DFT results

formula  symmetry  theory  remark  formation enthalpy [eV per atom]  measured
GeLa₂Ni₃  No. 166  DFT-r2SCAN  -  -0.38  -
CuHg2AlS4  I-4  DFT-PBEsol  -  -0.52  -
As₄In₄SZn  No. 160  r2SCAN+rVV10  -  -0.43  -
FeIrP₂Sr  No. 119  MACE-MPA-0 (machine-learned potential)  -  -0.81  -
3R-AlCuO₂  -  rSCAN  doubtful: it includes the strain energy of another functional's geometry  -2.35  -
Ca₂O₆ScTa  No. 87  AM05  -  -3.29  -
As₃CsMg₄  No. 123  rSCAN  -  -0.82  -
C₃Ge₃Si₂  No. 25  DFT-HSE06  doubtful: it includes the strain energy of another functional's geometry  0.40  -
Mg3CdO4  P4/nmm  DFT-r2SCAN  -  -2.48  -
ordered ZnS₀.₂₅Te₀.₇₅  No. 156  PET-MAD-S 1.6 (machine-learned potential)  -  -0.64  -
In₆NP₃Sb₂  No. 156  PET-OMat-S (machine-learned potential)  -  0.01  -
InN  No. 160  DFT-r2SCAN  -  -0.09  InN (P63mc): formation enthalpy -4.2 kcal/mol (298 K)